Simulation summary

| Formula | Symmetry | Theory | Result |
|---|---|---|---|
| CoFeMnNi2Pd2Pt5 | Pm | PBEsol | mean distance from Fe to its 12 nearest neighbours 2.633 Å; mean distance from Pt to its 12 nearest neighbours 2.680 Å |
| CoFeMn3NiPd2 | C2/m | PBEsol | mean distance from Fe to its 12 nearest neighbours 2.688 Å; mean distance from Mn to its 12 nearest neighbours 2.688 Å |